At the r2SCAN+D4 level, TiO₅S in No. 15 shows a magnetization M of 0.00 Bohr magnetons per atom.
At the r2SCAN+rVV10 level, Cu2MoTe4 in I-42m shows a magnetization M of 0.00 Bohr magnetons per atom.
According to r2SCAN+rVV10, ZrBr₄ in No. 139 has a magnetization M of 0.00 Bohr magnetons per atom.
According to r²SCAN, MoSrLiN₃ in No. 33 has a magnetization M of 0.00 Bohr magnetons per atom.
According to r2SCAN+rVV10, Pb₃NaSbS₅ in No. 1 has a magnetization M of 0.00 Bohr magnetons per atom.
At the GGA-PBEsol level, Al₂DyLa₅ in No. 38 (remark: 4f moments left out) shows a magnetization M of 0.00 Bohr magnetons per atom.
According to r²SCAN, PdV₂ in No. 129 has a magnetization M of 0.00 Bohr magnetons per atom.
At the B3LYP level, LiKO in No. 194 shows a magnetization M of 0.00 Bohr magnetons per atom.
According to r²SCAN, BeCa₂N₂ in No. 139 has a magnetization M of 0.00 Bohr magnetons per atom.
According to r2SCAN+rVV10, BaI2 in Fm-3m has a magnetization M of 0.00 Bohr magnetons per atom.
At the r²SCAN level, antiperovskite InLa₃N in No. 221 shows a magnetization M of 0.00 Bohr magnetons per atom.
According to r2SCAN+rVV10, Rb2Pt3Se4 in Fmmm has a magnetization M of 0.00 Bohr magnetons per atom.
At the r²SCAN level, VAlO₄ in No. 152 shows a magnetization M of 0.00 Bohr magnetons per atom.
According to r²SCAN, PtPbO₃ in No. 63 has a magnetization M of 0.00 Bohr magnetons per atom.
According to r2SCAN+rVV10, Ac₂KSbTe₅ in No. 25 has a magnetization M of 0.00 Bohr magnetons per atom.
According to r²SCAN, cubic TaSrO₃ has a magnetization M of 0.00 Bohr magnetons per atom.
At the r2SCAN+rVV10 level, Ba₃GeBr₂ in No. 71 shows a magnetization M of 0.00 Bohr magnetons per atom.
According to r²SCAN, HoAg2Ga in F-43m (remark: 4f moments left out) has a magnetization M of 0.00 Bohr magnetons per atom.
According to r²SCAN, ScAuBeS₃ in No. 156 has a magnetization M of 0.00 Bohr magnetons per atom.
According to r²SCAN, 1T-RhTe2 in P-3m1 has a magnetization M of 0.00 Bohr magnetons per atom.
According to r²SCAN, Cd₄PdPr in No. 65 (remark: 4f moments left out) has a magnetization M of 0.00 Bohr magnetons per atom.
According to r2SCAN+D4, W2MoSe4S2 in P3m1 has a magnetization M of 0.00 Bohr magnetons per atom.
According to r²SCAN, Ba₂NO₆H₃ in No. 189 has a magnetization M of 0.00 Bohr magnetons per atom.
According to r2SCAN+rVV10, CoErSi₂ in No. 63 (remark: 4f moments left out) has a magnetization M of 0.00 Bohr magnetons per atom.